DFT results

When intermetallic TaWMo2 (#225) is calculated with r2SCAN meta-GGA, the mass per unit volume is 14.31 g/cm^3, the E_hull (compound itself excluded from the hull) is 3 meV/atom, the cohesive energy per atom is 6.92 eV atom⁻¹ and the density of states at the Fermi level is 0.47 per eV per atom.
When SmHgW2O8 (P21/c) is calculated with r²SCAN+rVV10, the mass per unit volume is 7.47 g/cm^3 and the E_hull (compound itself excluded from the hull) is 32 meV/atom.
We ran r2SCAN meta-GGA on lanthanum silver gold oxide (La2AgAuO6) (#13) and found that its mass per unit volume is 7.30 g/cm^3 and its cohesive energy per atom is 5.08 eV atom⁻¹.
We ran r2SCAN meta-GGA on hafnium tantalum carbide (HfTa11C6) (#164) and found that its mass per unit volume is 14.83 g/cm^3, its E_hull (compound itself excluded from the hull) is 32 meV/atom, its cohesive energy per atom is 8.43 eV atom⁻¹ and its density of states at the Fermi level is 0.27 per eV per atom.
We ran vdW-DF3-opt2 on Na4Cu2GeSbS2 (I4/mmm) and found that its mass per unit volume is 3.99 g/cm^3, its E_hull (compound itself excluded from the hull) is 329 meV/atom and its density of states at the Fermi level is 0.22 per eV per atom.
We ran r2SCAN meta-GGA on Mg8Cu2AgIn3 (P4/mmm) and found that its mass per unit volume is 4.65 g/cm^3, its E_hull (compound itself excluded from the hull) is 29 meV/atom, its cohesive energy per atom is 2.36 eV atom⁻¹ and its density of states at the Fermi level is 0.33 per eV per atom.
When gallium sulfide (GaS) (#62) is calculated with r2SCAN meta-GGA, the mass per unit volume is 3.73 g/cm^3, the E_hull (compound itself excluded from the hull) is 28 meV/atom and the cohesive energy per atom is 3.65 eV atom⁻¹. When GaS (P63/mmc) is measured, the density is 3.86 g/cm³ (298 K).
We ran r2SCAN meta-GGA on calcium yttrium selenide (CaY3Se4) (#221) and found that its mass per unit volume is 5.33 g/cm^3, its E_hull (compound itself excluded from the hull) is 14 meV/atom, its cohesive energy per atom is 5.14 eV atom⁻¹ and its density of states at the Fermi level is 0.40 per eV per atom.
We ran r2SCAN meta-GGA on delafossite CuRhO2 and found that its mass per unit volume is 7.04 g/cm^3, its E_hull (compound itself excluded from the hull) is -36 meV/atom and its cohesive energy per atom is 4.54 eV atom⁻¹.
We ran r2SCAN meta-GGA on PdIn (Pm-3m) and found that its mass per unit volume is 10.53 g/cm^3, its E_hull (compound itself excluded from the hull) is 6 meV/atom, its cohesive energy per atom is 3.82 eV atom⁻¹ and its density of states at the Fermi level is 0.31 per eV per atom.
When lithium copper silver antimonide (Li4CuAgSb2) (#51) is calculated with r²SCAN+rVV10, the mass per unit volume is 4.87 g/cm^3, the E_hull (compound itself excluded from the hull) is 33 meV/atom, the cohesive energy per atom is 2.88 eV atom⁻¹ and the density of states at the Fermi level is 0.07 per eV per atom.
When lithium tin germanide (Li3Sn3Ge2) (#193) is calculated with r2SCAN meta-GGA, the mass per unit volume is 5.41 g/cm^3, the E_hull (compound itself excluded from the hull) is 203 meV/atom, the cohesive energy per atom is 2.81 eV atom⁻¹ and the density of states at the Fermi level is 0.36 per eV per atom.
We ran r²SCAN+rVV10 on Br3 S3 Ti1 Zr2 (#59) and found that its mass per unit volume is 4.45 g/cm^3, its E_hull (compound itself excluded from the hull) is 25 meV/atom, its cohesive energy per atom is 5.08 eV atom⁻¹ and its density of states at the Fermi level is 0.39 per eV per atom.
When C4 N1 Nb5 (#187) is calculated with r2SCAN meta-GGA, the mass per unit volume is 7.84 g/cm^3, the E_hull (compound itself excluded from the hull) is 20 meV/atom, the cohesive energy per atom is 7.50 eV atom⁻¹ and the density of states at the Fermi level is 0.27 per eV per atom.
We ran r²SCAN+rVV10 on tungsten sulfide (WS2) (#157) and found that its mass per unit volume is 7.41 g/cm^3, its E_hull (compound itself excluded from the hull) is 208 meV/atom and its cohesive energy per atom is 5.56 eV atom⁻¹. Experiment gives WS2 (P63/mmc) a cohesive energy of 5.78 eV per atom. Experiment gives WS2 (hexagonal, P63/mmc) a density of 7.55 g/cm³ (x-ray).
We ran r2SCAN meta-GGA on calcium aluminum nitride (CaAl2N2) (#194) and found that its mass per unit volume is 3.16 g/cm^3, its E_hull (compound itself excluded from the hull) is 170 meV/atom and its cohesive energy per atom is 4.91 eV atom⁻¹.
We ran r2SCAN meta-GGA on Ag1 Na2 P1 S4 (#4) and found that its mass per unit volume is 2.84 g/cm^3, its E_hull (compound itself excluded from the hull) is 22 meV/atom and its cohesive energy per atom is 3.30 eV atom⁻¹.
We ran r²SCAN+rVV10 on NaLi7Mg4Cd4Bi8 (I-4m2) and found that its mass per unit volume is 6.00 g/cm^3 and its E_hull (compound itself excluded from the hull) is 15 meV/atom.
When niobium platinum arsenide (Nb6PtAs) (#200) is calculated with r²SCAN+rVV10, the mass per unit volume is 10.08 g/cm^3, the E_hull (compound itself excluded from the hull) is 95 meV/atom, the cohesive energy per atom is 6.58 eV atom⁻¹ and the density of states at the Fermi level is 1.26 per eV per atom.
When intermetallic Li4NiGa2 (#166) is calculated with r2SCAN meta-GGA, the mass per unit volume is 3.88 g/cm^3, the E_hull (compound itself excluded from the hull) is 31 meV/atom, the cohesive energy per atom is 2.64 eV atom⁻¹ and the density of states at the Fermi level is 0.29 per eV per atom.
When Ge2 N7 Ti4 (#166) is calculated with r2SCAN meta-GGA, the mass per unit volume is 5.17 g/cm^3, the E_hull (compound itself excluded from the hull) is 42 meV/atom, the cohesive energy per atom is 5.85 eV atom⁻¹ and the density of states at the Fermi level is 0.25 per eV per atom.
When Ge1 Li2 Na4 S2 Sb1 (#139) is calculated with r2SCAN meta-GGA, the mass per unit volume is 2.93 g/cm^3, the E_hull (compound itself excluded from the hull) is 146 meV/atom, the cohesive energy per atom is 2.84 eV atom⁻¹ and the density of states at the Fermi level is 0.18 per eV per atom.
We ran r2SCAN meta-GGA on C1 Hf3 N1 (#148) and found that its mass per unit volume is 13.08 g/cm^3, its E_hull (compound itself excluded from the hull) is 145 meV/atom, its cohesive energy per atom is 7.50 eV atom⁻¹ and its density of states at the Fermi level is 0.68 per eV per atom.
When F1 N1 Sn2 Sr6 (#225) is calculated with r2SCAN meta-GGA, the mass per unit volume is 4.65 g/cm^3, the E_hull (compound itself excluded from the hull) is -40 meV/atom and the cohesive energy per atom is 3.64 eV atom⁻¹.